Calculated properties

ωB97M-V//r2SCAN+rVV10 with a CCSD(T) cluster correction run on H-passivated Ge(100)-(2×1), each dimer atom bonded to one H, reaction Ge-H* + ZnEt2 → Ge-Et* + ZnHEt (ligand's swap with surface hydrogen), lateral cell area of 1.28 nm² (remark: not checked against measurements) finished: Ea (relative to the adsorbed state) = 1.66 eV, ETS relative to separated reactants = 1.04 eV, barrier for the back reaction of the adsorbed products = 1.75 eV, effective energy barrier including the desorption step (largest climb from any state to any later state) = 1.66 eV
HSE06-D3(BJ)//r2SCAN+rVV10 run on α-cristobalite SiO2(101) with 4.9 single silanols per nm², reaction O-W(NtBu)2(NMe2)* + H → O-W(NtBu)2(NMeCH2)* + H2 (hydrogen abstraction by a radical; following O-H* + W(NtBu)2(NMe2)2 → O-W(NtBu)2(NMe2)* + HNMe2; the grafted W is bonded to one O of the surface), 1.63 nm² cell (remark: not checked against measurements) finished: forward barrier from the adsorbed state = 0.07 eV, TS energy relative to isolated reactants = 0.13 eV, transition-state energy relative to the adsorbed products = 0.66 eV, overall Ea (max. rise from any state to a later state, incl. desorption) = 0.13 eV